crystal  functional  log₁₀ of the hole density in cm⁻³  acceptor ionization energy [eV]  log10 of the compensating charge concentration in cm⁻³  dopant supersaturation [eV]
4H-SiC with aluminum doping of 10^18 cm⁻³ for a growth temperature of 1600 °C and an anion share of 1  VASP (PBEsol with hybrid band edges)  15.89  0.354  13.18  -0.985